According to DFT-r2SCAN, polar orthorhombic (Pca21) Hf0.5Zr0.5O2 with Sr on 6.25% of the cation sites and Ta on 12.5% of the cation sites (stress-free, one quasi-random Hf13Zr13Ta4Sr2O64 cell) has an average clamped static dielectric constant of 27.5, an εa at fixed strain (static, long axis) of 21.8, a static dielectric constant along b at fixed strain of 31.5 and a static dielectric constant parallel to the polarization axis c at constant strain of 29.2.
At the r2SCAN+rVV10 level, a bilayer of MoSiGeN4 (N-Ge-N-Mo-N-Si-N from the bottom) on WSi2N4 sliding from AbBcBbA BaAcAaB to AbBcBbA CbBaBbC stacking (sites lettered from the bottom, anions in capitals, strained to a common lattice) (remark: not checked against measurements) shows an a of 2.917 Å, a biaxial strain ε applied to the WSi2N4 layer of 0.76 %, a biaxial strain of the MoSiGeN4 (N-Ge-N-Mo-N-Si-N from the bottom) layer of -0.85 %, an absolute value of the vacuum potential step across an isolated MoSiGeN4 layer held at this lattice of 0.576 V, a shift in the vacuum electrostatic potential step, Δ(V_above − V_below) of -81.2 mV and a magnitude of ΔP_2D/2 on switching (out-of-plane dipole per unit area) of 0.360 pC/m.
At the DFT-r2SCAN level, an O atom (bonded to 1 In and 2 Ga; 3.39 Å from the defect) at interstitial H (charge -1; as H on metal; nearest metals In at 1.7 Å, Ga at 2.5 Å, Ga at 3.1 Å, Ga at 3.1 Å and In at 3.2 Å) in amorphous In-Ga-Zn oxide (In:Ga:Zn = 1:2:1) (remark: not checked against measurements; a learned potential made the glass; usually not the lowest form at this charge; without the cell's charged background, about 0.2 eV higher per unit of positive charge; with the core hole its sign may differ) shows an initial-state O 1s core-level shift (CLS) from the mean O binding energy in the defect-free film of 0.54 eV and a defect-induced initial-state shift in the O 1s binding energy of the same atom of -0.03 eV.
According to r2SCAN+rVV10, the reaction NH2* → NH* + H* (decomposition of an adsorbed fragment; the group's H moves to a surface C atom that is bonded to its site) at two bonded surface atoms (C-NH2 and bare C) on otherwise H-covered diamond(110) (1.07 nm² cell) has a zero-point energy correction to the activation energy of -0.16 eV and a zero-point correction to the reaction energy of -0.03 eV.
At the DFT-PBEsol level, zinc cluster containing 2 atoms, supported on silver(111) (adsorbed without reacting with the surface) (remark: the same calculation in r2SCAN+rVV10 missed its lab check) shows an energy of the heaped or upright form relative to the flat-lying form of 0.68 eV.
According to r2SCAN+rVV10, a shorted capacitor of polar (Pca21) Hf0.5Zr0.5O2 (001) between Mo(110) electrodes (8 cation planes thick, ordered alloy, bcc Mo strained to fit the film, single domain, polarization counted from cubic fluorite, with Ge in place of all the outermost cations at its top interface, polarized away from the top interface, planes counted from the interface that the polarization points away from) (remark: not checked against measurements; an interface reacted; the film became distorted at an interface) has an avg. cation Bader charge, cation plane no. 1 of 1.55 e, an avg. cation Bader charge, cation plane no. 2 of 2.68 e, an avg. cation Bader charge, cation plane no. 3 of 2.67 e, an avg. cation Bader charge, cation plane no. 4 of 2.67 e, an avg. cation Bader charge, cation plane no. 5 of 2.67 e and an avg. cation Bader charge, cation plane no. 6 of 2.67 e.
At the r2SCAN+rVV10 level, a surface Ti atom (bonded to 5 O, and to N of the adsorbate; 0.3 Å below the adsorbate-free surface's top heavy atom) beside the adsorbed product of the step Ta(NMe2)5 → Ta(NMe2)4* + NMe2* on bare (101) surface of anatase TiO2 (coverage 0.86 × 10¹⁴ cm⁻²) (remark: the product may have lower forms) shows a distance from Ti to its nearest bonded O neighbour of 1.86 Å, a Ti-O bond length (max) of 2.19 Å and a substrate–adsorbate bond distance d(Ti–N) of 1.94 Å.
According to r2SCAN+rVV10, the reaction O-H* + ZrBr4 → O-ZrBr3* + HBr (first ligand exchange) on hydroxylated monoclinic HfO2(-111) surface bearing 2.3 terminal OH and 2.3 bridging OH per nm² (1.31 nm² surface cell) has an energy of the slab's highest occupied state with respect to vacuum prior to reaction of -7.02 eV and an E_LUMO of the slab vs. vacuum (before the step) of -2.18 eV.
According to DFT-r2SCAN, an O atom (of a hydroxyl; neighbours Ga at 1.88 Å (which has 4 O), Zn at 1.98 Å (4 O); H at 1.037 Å; 1.04 Å from the defect) at interstitial H (charge +1; as a hydroxyl; nearest metals Ga at 2.3 Å, Zn at 2.4 Å, Ga at 2.4 Å, Ga at 2.6 Å and Zn at 2.7 Å) in amorphous Ga-Zn oxide (Ga:Zn = 1:2) (remark: not checked against measurements; a learned potential made the glass; without the cell's charged background, about 0.2 eV higher per unit of positive charge; with the core hole its sign may differ) has an initial-state O 1s core-level shift (CLS) from the mean O binding energy in the defect-free film of 0.78 eV and a defect-induced initial-state shift in the O 1s binding energy of the same atom of 1.28 eV.
At the rev-vdW-DF2 level, the band of the torsion of OH bonded to Ga (mixed with the Ga-O stretch of OH bonded to Ga; the highest in wavenumber of 4 such; one mode per cell) on GaN(0001) with H2O on one quarter of the topmost Ga atoms and OH on all the others (1.0 nm² supercell) (remark: the slab has an unscreened polarization field) shows a vibrational frequency in the harmonic approximation of 638 1/cm.
At the DFT-HSE06 level, the V_O + 2F defect close to the orthorhombic HfO2(100)/amorphous SiO2 interface (in orthorhombic HfO2, 0.7 Å from interface 1) (remark: one site in one model; includes a wider rearrangement of the stack; this method missed its lab check) shows a trap level Et(+1/0) referenced to EV of orthorhombic HfO2 of 1.75 eV and a trap level Et(0/-2) referenced to EV of orthorhombic HfO2 of 6.00 eV.
According to rev-vdW-DF2, the bond scission of adsorbed Al(CH3)Cl2 that gives Al(CH3)Cl* and Cl* on cobalt (0001) (remark: this method puts whole depositions too far uphill; a bond is so stretched that an adsorbate may be little more than its pieces) has a reaction energy with each species adsorbed separately of -0.03 eV.
At the HSE06 (relaxed in HSE06) level, interstitial H in amorphous In2O3 (in cells of 150 atoms) (150-atom model no. 5) (remark: a learned potential made the glass; not checked against measurements; the RPA puts such levels lower in energy) shows a charge transition level ε(+1/-1) below the CBM using the lowest-energy site of each charge state (-1 state restricted to the hydride) of -1.52 eV and an energy separation EC − ET for the +1/-1 transition between the lowest-energy sites of the two charge states of -1.33 eV.
According to PBEsol on r2SCAN geometries, an extra Ni atom in amorphous Nb2O5 (charge +2, mean over cells) (remark: not checked against measurements; a learned potential made the glass) has an activation barrier for moving 10 Å from the ground-state site of 1.27 eV.
At the DFT-r2SCAN level, an O atom (bonded to 3 Ga; 3.93 Å from the defect) at an O vacancy (charge +2; the missing O was bonded to 3 Ga; nearest metals Ga at 2.2 Å, Ga at 2.5 Å, Ga at 2.5 Å, Ga at 3.0 Å and Ga at 3.6 Å) in amorphous Ga2O3 (remark: such values missed their lab check; a learned potential made the glass) shows an electric quadrupole coupling constant C_Q of the O-17 nucleus of 5.48 MHz and an asymmetry parameter η of the electric field gradient tensor of 0.68.
According to HSE06 on r2SCAN geometries, an O atom (bonded to 3 In and 1 Zn; 3.81 Å from the defect) at interstitial H (charge -1; as a hydroxyl; nearest metals Ga at 2.3 Å, Zn at 2.5 Å, In at 2.6 Å, In at 2.8 Å and Zn at 2.8 Å) in amorphous indium gallium zinc oxide with an atomic ratio of In:Ga:Zn = 3:1:2 (remark: such values missed their lab check; a learned potential made the glass; it may ionize in a larger cell; metals trap two of the electrons, and in HSE06 such forms are almost never as stable as charge +1) has an electric quadrupole coupling constant C_Q of the O-17 nucleus of -2.27 MHz.